Simulation summary

Within PET-OMat-S (machine-learned potential), BaCoIrO6 (P312) is found to have a polycrystalline shear modulus in the Voigt-Reuss-Hill approximation of 36.40 GPa, an E_VRH of 96.52 GPa, a largest normal-mode wavenumber at the simulation cell's Brillouin-zone center of 688.6 cm-1, an alloy formation enthalpy from the P3̄1m parent compounds BaIr₂O₆ and BaCo₂O₆ of -76.42 meV/atom, a ν_VRH of 0.326 and an isotropic aggregate VP of 4.794 km/s.
Within PET-OMat-S (machine-learned potential), tetragonal Mg₃Cd₃Pt₄Au₂ (I4/mmm) is found to have a polycrystalline shear modulus in the Voigt-Reuss-Hill approximation of 39.39 GPa, an E_VRH of 105.9 GPa, a largest normal-mode wavenumber at the simulation cell's Brillouin-zone center of 252.0 cm-1, an alloy formation enthalpy from the P4/mmm parent compounds Mg₃Pt₂Au and Cd₃Pt₂Au of -6.196 meV/atom, a ν_VRH of 0.344 and an isotropic aggregate VP of 3.631 km/s.
Within GGA-PBEsol, monoclinic Sr₂Ca₂Mg₂SbAsP₂ (Cm) is found to have a polycrystalline shear modulus in the Voigt-Reuss-Hill approximation of 31.37 GPa, an E_VRH of 76.44 GPa, a largest normal-mode wavenumber at the simulation cell's Brillouin-zone center of 303.6 cm-1, an alloy formation enthalpy from the Cm parent compounds Sr₂Ca₂Mg₂AsP₃ and Sr₂Ca₂Mg₂Sb₃As of 11.99 meV/atom, a ν_VRH of 0.219 and an isotropic aggregate VP of 4.920 km/s.
Within PET-OMat-S (machine-learned potential), rhombohedral MgSnAsSb (R3m) is found to have a polycrystalline shear modulus in the Voigt-Reuss-Hill approximation of 15.68 GPa, an E_VRH of 40.86 GPa, an elastic stiffness c11 of 70.41 GPa, an elastic stiffness c12 of 30.48 GPa, an elastic stiffness c13 of 15.36 GPa and an elastic stiffness c33 of 54.44 GPa.
Within PET-MAD-S 1.6 (machine-learned potential), trigonal NaCsTa₂S₄ (P3̄m1) is found to have a polycrystalline shear modulus in the Voigt-Reuss-Hill approximation of 48.43 GPa, an E_VRH of 120.2 GPa, an elastic stiffness c11 of 158.5 GPa, an elastic stiffness c12 of 58.12 GPa, an elastic stiffness c13 of 28.43 GPa and an elastic stiffness c33 of 151.2 GPa.
Within MACE-MPA-0 (machine-learned potential), orthorhombic Al₅P₃Se₃ (Pmm2) is found to have a polycrystalline shear modulus in the Voigt-Reuss-Hill approximation of 31.16 GPa, an E_VRH of 79.25 GPa, a largest normal-mode wavenumber at the simulation cell's Brillouin-zone center of 433.0 cm-1, a ν_VRH of 0.272, an isotropic aggregate VP of 5.686 km/s and a vt (polycrystal) of 3.185 km/s.
tetragonal WGe₂ (tungsten digermanide) (I4/mmm) was studied in PET-OMAD-S (machine-learned potential), where its polycrystalline shear modulus in the Voigt-Reuss-Hill approximation equals 138.8 GPa, its E_VRH equals 333.7 GPa, its elastic stiffness c11 equals 337.7 GPa, its elastic stiffness c12 equals 118.0 GPa, its elastic stiffness c13 equals 92.52 GPa and its elastic stiffness c33 equals 401.8 GPa.
Within PET-MAD-S 1.6 (machine-learned potential), trigonal RbLiGeF₆ (P312) is found to have a polycrystalline shear modulus in the Voigt-Reuss-Hill approximation of 15.24 GPa, an E_VRH of 39.34 GPa, an elastic stiffness c11 of 53.35 GPa, an elastic stiffness c12 of 20.55 GPa, an elastic stiffness c13 of 19.60 GPa and an elastic stiffness c33 of 56.29 GPa.
Within PET-MAD-S 1.6 (machine-learned potential), rhombohedral In₄Al₄PAs₇ (R3m) is found to have a polycrystalline shear modulus in the Voigt-Reuss-Hill approximation of 31.76 GPa, an E_VRH of 81.64 GPa, an elastic stiffness c11 of 111.3 GPa, an elastic stiffness c12 of 42.60 GPa, an elastic stiffness c13 of 34.84 GPa and an elastic stiffness c33 of 123.0 GPa.
Within PET-MAD-S 1.6+D3(BJ) (machine-learned potential), Al5AsSb4 (Cm) is found to have a polycrystalline shear modulus in the Voigt-Reuss-Hill approximation of 29.91 GPa, an E_VRH of 75.94 GPa, a ν_VRH of 0.270, an empirical-model Hv of 4.516 GPa, an isotropic aggregate VP of 4.761 km/s and a vt (polycrystal) of 2.675 km/s.
trigonal La₆Cu₂SiGeSe₁₄ (P3) was studied in PET-MAD-S 1.6 (machine-learned potential), where its polycrystalline shear modulus in the Voigt-Reuss-Hill approximation equals 24.67 GPa, its E_VRH equals 63.80 GPa, its largest normal-mode wavenumber at the simulation cell's Brillouin-zone center equals 433.3 cm-1, its alloy formation enthalpy from the P63 parent compounds La₃CuSiSe₇ and La₃CuGeSe₇ equals 0.108 meV/atom, its ν_VRH equals 0.293 and its isotropic aggregate VP equals 3.809 km/s.
orthorhombic Hf₂ZrTiN₄ (Cmmm) was studied in GGA-PBEsol, where its polycrystalline shear modulus in the Voigt-Reuss-Hill approximation equals 171.3 GPa, its E_VRH equals 427.6 GPa, its ν_VRH equals 0.248, its isotropic aggregate VP equals 7.000 km/s, its vt (polycrystal) equals 4.050 km/s and its Debye temperature from elastic constants equals 602.2 K.
Within PET-OMAD-S (machine-learned potential), rhombohedral CdZn₃SeTe₃ (R3m) is found to have a polycrystalline shear modulus in the Voigt-Reuss-Hill approximation of 20.76 GPa, an E_VRH of 54.60 GPa, an elastic stiffness c11 of 82.69 GPa, an elastic stiffness c12 of 35.51 GPa, an elastic stiffness c13 of 29.50 GPa and an elastic stiffness c33 of 88.90 GPa.
Within PET-OMAD-S (machine-learned potential), B2 ZrRu is found to have a polycrystalline shear modulus in the Voigt-Reuss-Hill approximation of 77.20 GPa, an E_VRH of 203.2 GPa, an elastic stiffness c11 of 331.9 GPa, an elastic stiffness c12 of 109.8 GPa, an elastic stiffness c44 of 60.30 GPa and a largest normal-mode wavenumber at the simulation cell's Brillouin-zone center of 225.2 cm-1.
MgRhCuZn (Pmmm) was studied in MACE-MPA-0 (machine-learned potential), where its polycrystalline shear modulus in the Voigt-Reuss-Hill approximation equals 47.06 GPa, its E_VRH equals 124.4 GPa, its ν_VRH equals 0.322, its isotropic aggregate VP equals 4.904 km/s, its vt (polycrystal) equals 2.513 km/s and its Debye temperature from elastic constants equals 345.5 K.
cubic RuSn (Pm3̄m) was studied in GGA-PBEsol, where its polycrystalline shear modulus in the Voigt-Reuss-Hill approximation equals 69.05 GPa, its E_VRH equals 185.1 GPa, its elastic stiffness c11 equals 327.3 GPa, its elastic stiffness c12 equals 126.0 GPa, its elastic stiffness c44 equals 53.43 GPa and its largest normal-mode wavenumber at the simulation cell's Brillouin-zone center equals 224.0 cm-1.
RbGaAsH (P3m1) was studied in PET-OMat-S (machine-learned potential), where its polycrystalline shear modulus in the Voigt-Reuss-Hill approximation equals 19.18 GPa, its E_VRH equals 47.32 GPa, its elastic stiffness c11 equals 72.02 GPa, its elastic stiffness c12 equals 17.58 GPa, its elastic stiffness c13 equals 15.83 GPa and its elastic stiffness c33 equals 37.31 GPa.
Within GGA-PBEsol, triclinic In₅SnBi₂SbTe (P1) is found to have a polycrystalline shear modulus in the Voigt-Reuss-Hill approximation of 15.94 GPa, an E_VRH of 41.76 GPa, a largest normal-mode wavenumber at the simulation cell's Brillouin-zone center of 181.2 cm-1, an alloy formation enthalpy from the P1 parent compounds In₅SnSb₃Te and In₅SnBi₃Te of 0.592 meV/atom, a ν_VRH of 0.310 and an isotropic aggregate VP of 3.056 km/s.
LuAlO3 (P21/m) was studied in PET-OMAD-S (machine-learned potential), where its polycrystalline shear modulus in the Voigt-Reuss-Hill approximation equals 33.34 GPa, its E_VRH equals 91.33 GPa, its ν_VRH equals 0.370, its isotropic aggregate VP equals 5.037 km/s, its vt (polycrystal) equals 2.291 km/s and its Debye temperature from elastic constants equals 326.4 K.
orthorhombic GaAl₃N₃P (Amm2) was studied in GGA-PBEsol, where its polycrystalline shear modulus in the Voigt-Reuss-Hill approximation equals 79.81 GPa, its E_VRH equals 203.2 GPa, its ν_VRH equals 0.273, its empirical-model Hv equals 12.05 GPa, its isotropic aggregate VP equals 8.380 km/s and its vt (polycrystal) equals 4.682 km/s.
orthorhombic Sr₂MgP₂ (Cmc2₁) was studied in PET-MAD-S 1.6+D3(BJ) (machine-learned potential), where its polycrystalline shear modulus in the Voigt-Reuss-Hill approximation equals 32.15 GPa, its E_VRH equals 78.46 GPa, its largest normal-mode wavenumber at the simulation cell's Brillouin-zone center equals 334.0 cm-1, its ν_VRH equals 0.220, its isotropic aggregate VP equals 5.220 km/s and its vt (polycrystal) equals 3.127 km/s.
orthorhombic In₂GaBAs₄ (Pmm2) was studied in GGA-PBEsol, where its polycrystalline shear modulus in the Voigt-Reuss-Hill approximation equals 36.60 GPa, its E_VRH equals 93.47 GPa, its ν_VRH equals 0.277, its empirical-model Hv equals 5.526 GPa, its isotropic aggregate VP equals 4.611 km/s and its vt (polycrystal) equals 2.561 km/s.
Within PET-OMat-S (machine-learned potential), tetragonal NbRu₂Pt (P4/mmm) is found to have a polycrystalline shear modulus in the Voigt-Reuss-Hill approximation of 146.4 GPa, an E_VRH of 369.3 GPa, an elastic stiffness c11 of 402.3 GPa, an elastic stiffness c12 of 174.0 GPa, an elastic stiffness c13 of 200.3 GPa and an elastic stiffness c33 of 365.7 GPa.
cubic MnCo₇ (Fm3̄m) was studied in SevenNet-l3i5 (machine-learned potential), where its polycrystalline shear modulus in the Voigt-Reuss-Hill approximation equals 89.14 GPa, its E_VRH equals 223.9 GPa, its elastic stiffness c11 equals 201.4 GPa, its elastic stiffness c12 equals 128.4 GPa, its elastic stiffness c44 equals 159.5 GPa and its ν_VRH equals 0.256.